First-principles data

crystal & space group & system & theory & refractive index n at 800 nm (below the direct band gap) & refractive-index anisotropy Δn at 800 nm (when below the direct energy gap) \\
\hline
Cu$_4$HfTe$_4$ & I$\bar{4}$2m, No. 121 & gap: HSE06, wavelength: 800, thickness: 500 & r2SCAN with independent particles and HSE06's gap, at 800 nm & 3.257 & 0.033 \\